Computed values

* Ni4NbTi3 (I4mm): r2SCAN meta-GGA V/N 13.6 A^3/atom